At the HSE06 level, the F–Zn complex (F_O–Zn_Ga) in monoclinic gallium(III) oxide (lowest-energy configuration for each charge state) (remark: the supercell may bias an open shell's anisotropy; not checked against measurements) shows a lowest principal value of the defect elastic dipole, q = +1, Fermi energy at the valence-band maximum (expansion positive) of 1.9 eV, an elastic dipole P_mid (intermediate eigenvalue, positive for outward expansion of the crystal), charge +1, E_F = VBM of 6.7 eV and a largest principal elastic dipole component, q = +1, Fermi level referenced to and set at the VBM (positive sign for lattice dilation) of 7.2 eV. At the PBEsol level, a random distribution of interstitial nitrogen in AlIr [Pm3̄m, #221] (6.1 per 100 host lattice sites, initially placed at the site picked by a machine-learned interatomic potential) (remark: the interstitials may not be on their most stable site; many interstitials left their starting site) shows a typical nearest-neighbour N–N separation of 3.15 Å, a typical distance d(N–Al) to the closest Al atom of 1.86 Å, a typical distance d(N–Ir) to the closest Ir atom of 2.00 Å, a typical nearest-neighbour Al–Al separation of 2.93 Å, a typical distance d(Al–Ir) to the closest Ir atom of 2.51 Å and a typical nearest-neighbour Ir–Ir separation of 2.91 Å. According to PBEsol, the band of the Si-O stretch of OH bonded to Si (mixed with the Si-O stretch of O bonded to Hf and Si; 2 modes per cell) at the reacting site after the step O-H* + O-Hf(C5H5)(NMe2)2* → (O)2Hf(C5H5)(NMe2)* + HNMe2 (earlier: HfCp(NMe2)3 binds at O-H and loses NMe2 as HNMe2) on amorphous SiO2 with 4.1 OH per nm² (1.5 nm² cell) (remark: not checked against measurements; one small patch, and a learned potential made the glass; the product may have lower forms) has an IR intensity per cell from the dynamic dipole normal to the surface of 5.8 km/mol. According to HSE06, N on the Si site near the interface of SiO₂ on Si(001) (d = 1.5 Å into Si from interface 2, site coordinated by 2 O and 2 Si atoms) (remark: one site in one model; its rebonding leaves an atom further out short of a bond) has a net spin magnetic moment in charge state 0 of 1 μ_B, a d(N–Si), shortest bond of the N atom, q = 0 of 1.765 Å, a partial charge of the nitrogen atom from intrinsic atomic orbitals, charge state 0 of -1.05 e and a largest atomic Hirshfeld spin population, on Si, charge state 0 of 0.46 μ_B. At the PBEsol on HSE06 geometries level, the Y–Y complex (Y_Hf–Y_Hf) in hafnium orthosilicate [I4₁/amd, #141] (charge 0, spin 1, about C2h symmetry, nucleus: O with 1 Si at 1.62 Å, 1 Hf at 2.10 Å and 1 Y at 2.33 Å, 2.88 Å from the atom with the most spin, mean of 4 alike) shows a ¹⁷O hyperfine coupling (A_xx + A_yy + A_zz)/3 of -0.99 MHz, an electron–nuclear dipolar coupling constant T for ¹⁷O (A∥ = A_iso + 2T) of -3.16 MHz, a ¹⁷O nuclear quadrupole coupling e²Qq/h of -2.94 MHz and a net spin within the atom's Voronoi cell of 0.043 electrons. At the r²SCAN+rVV10 level, charge-compensated Ca-doped tetragonal Hf₀.₇₅Zr₀.₂₅O₂ (P42/nmc) with Ca on 6.25% of cation sites and vacancies on 3.12% of O sites (relaxed lattice parameters and positions (zero stress), one Hf₂₃Zr₇Ca₂O₆₂ SQS, no configurational averaging) (remark: not checked against measurements; the tetragonal cell is distorted, and is tetragonal only on average) shows a mean high-frequency relative permittivity of 4.71. According to r²SCAN with half a core hole, an O atom (neighbours Ga at 1.88 Å (which has 4 O), Zn at 1.97 Å (4 O), Ga at 2.00 Å (6 O)) in amorphous Ga-Zn oxide (Ga:Zn = 1:1) (defect-free, quenched sample 7, 1 eV broadening, energy scale calibrated to ZnO's measured peak) (remark: such values missed their lab check; a learned potential made the glass) has an O K-edge absorption onset at a cross section of 0.25 Mb of 532.20 eV, an O K-edge absorption centroid position in the 528–548 eV window of 538.81 eV, an O K-edge NEXAFS peak position (1st of 2) of 535.2 eV and an energy position of oxygen K-edge XANES peak 2 of 2 of 538.5 eV. According to HSE06 on r²SCAN+rVV10 geometries, (Be, Zr) co-doped layered hexagonal GaN with 4.17% Be and 4.17% Zr on the cation sites, layers held flat (relaxed lattice parameters and positions (zero stress), one Ga₄₄Be₂Zr₂N₄₈ SQS, no configurational averaging) (remark: this method missed its lab check) has a calculated bandgap energy (counting any defect levels) of 2.70 eV.